Simulation summary

At the r2SCAN (Freysoldt) level, fourfold vacancy beside Sc in polar HfO2 at Δμ(O) = −2 eV shows an adiabatic detrapping energy of the first captured electron of 2.03 eV, an E_relax for the first trapped electron of 1.11 eV, a U value of the defect of 0.345 eV and a BE of 0.613 eV.